First-principles data

We ran HISS on an interstitial N2 molecule in amorphous InGaZnO4 (cooled at 3 K/ps) (mean over sites beside voids, Fermi level at the conduction band minimum, against N2 gas) (remark: a learned potential made the glass; not checked against measurements; without dispersion) and found that its formation energy in charge state 0 is 1.22 eV.

We ran scalar-relativistic CCSD(T) on an isolated Si⁰–Tc⁰ atom pair (lowest-lying state found, measured from the free-atom dissociation limit) (remark: not checked against measurements) and found that its V(r = 1.1 Å) is 63.26 eV, its V(r = 1.2 Å) is 39.46 eV, its V(r = 1.3 Å) is 24.07 eV, its V(r = 1.4 Å) is 14.28 eV, its V(r = 1.5 Å) is 7.707 eV and its V(r = 1.6 Å) is 3.300 eV.

When the gas-phase dissociation SiCl(NMe2)2 → SiCl(NMe2) + NMe2 is calculated with PBE0-D3(BJ)//ωB97X-D3(BJ) (remark: not checked against measurements), the bond dissociation energy D_0 is 1.97 eV.

When the CCCHCHCH ring adsorbed on Al/Rh-terminated RhAl(110) is calculated with optB88-vdW//rev-vdW-DF2 (remark: the same calculation in rev-vdW-DF2 missed its lab check), the formation energy relative to CH$_4$(g) and H$_2$(g) is 6.17 eV.

When near-interface oxygen vacancy in a-HfO$_2$/a-In$_3$GaZn$_2$O$_8$ (2.0 Å deep in a-HfO$_2$ from interface 1, bonded to 2 Hf and 1 Zn, for E$_F$ at the valence band edge of a-In$_3$GaZn$_2$O$_8$ and O$_2$ molecules as the reservoir) is calculated with HSE06 (remark: one site in one model; the carrier is trapped on other atoms nearby; not converged with the cell's size; not checked against measurements), the defect formation energy in charge state +1 is 2.43 eV.

When a surface Ru atom (bonded to 9 Ru, and to N of the adsorbate; 0.1 Å above the adsorbate-free surface's top heavy atom; one of 4 alike) beside reacted Ta(NMe2)5 (split into C8H24N4Ta (on Ru) and C2H6N (on Ru)) on clean Ru(0001) (surface concentration Γ = 0.99 nm⁻²) is calculated with r2SCAN on r2SCAN+rVV10 geometries (remark: other products may be lower), the Q$_{Bader}$ of Ru (ground state) is 0.02 e, the Bader charge on core-ionised Ru, counting the hole's positive charge is -0.24 e and the range of initial-state Ru 3d5/2 core-level shifts among like atoms (max − min) is 0.06 eV.

When BaCu$_8$As$_4$ (space group I4/m, no. 87) (at the r2SCAN equilibrium geometry) is calculated with PBEsol, the average Fermi velocity is 4.87 ×10⁵ m/s.

We ran PBE0-D3(BJ)//ωB97X-D3(BJ) on the reaction C$_2$H(g) → CH(g) + C(g) (parent molecule: ethynyl radical) (remark: not checked against measurements) and found that its bond dissociation energy D_0 is 7.73 eV.